First-principles data

Task: estimate the r²SCAN on r²SCAN+rVV10 geometries result for a surface O atom (bonded to Zr, and to Hf of the adsorbate; 0.7 Å above the adsorbate-free surface's top heavy atom; one of 2 alike) beside the adsorbed product of the step O-H* + O-HfCl3* → (O)2HfCl2* + HCl (earlier: HfCl4 binds at O-H and loses Cl as HCl) on hydroxylated monoclinic ZrO2(-111), with 4.5 bridging OH per nm² (coverage 0.75 per nm²) (remark: the product may have lower forms).
Answer: Bader charge of O (ground state) -1.19 e, Bader charge of O (with the core hole, counting its charge) -0.73 e and range of the initial-state O 1s shifts over the like atoms (highest less lowest) 0.29 eV

Q: What does r²SCAN on r²SCAN+rVV10 geometries give for a surface O atom (bonded to 2 Hf; accepting an H bond from N; 0.7 Å below the adsorbate-free surface's top heavy atom) beside reacted Ta(NtBu)(NEt2)3 (turned into C16H40N4Ta (with H from the slab, on O)) on hydroxylated m-HfO₂(1̄11) with terminal and bridging OH coverages of 2.3 and 2.3 nm⁻² (adsorbed at an areal density of 0.57/nm²) (remark: other products may be lower)?
A: The Bader charge of O (ground state) is -1.24 e and the Bader charge of O (with the core hole, counting its charge) is -0.75 e.

Q: What does r²SCAN on r²SCAN+rVV10 geometries give for an O atom (in C5H7O2; bonded to C, and to 2 La of the surface) of reacted acetylacetone (enol) (split into C5H7O2 (on La) and H (on O)) on bare h-La₂O₃(0001) (adsorbed at an areal density of 0.83/nm²) (remark: other products may be lower; a little less sure, as it converged slowly)?
A: The Bader charge of O (with the core hole, counting its charge) is -0.76 e and the adsorbate's gain of Bader electrons with the core hole (which overstates the charge transfer) is 0.16.

Q: What does r²SCAN on r²SCAN+rVV10 geometries give for an O atom (in C10H10O3Sc; bonded to 2 O) of the adsorbed product of the step O-Sc(C5H5)2* + O3 → O-Sc(C5H5)(C5H5O3)* (earlier: ScCp3 binds at O-H and loses Cp as CpH) on α-cristobalite SiO₂(101) surface with 4.9 single silanol groups per nm² (adsorbed at an areal density of 0.61/nm²) (remark: the product may have lower forms)?
A: The Bader charge of O (ground state) is -0.07 e.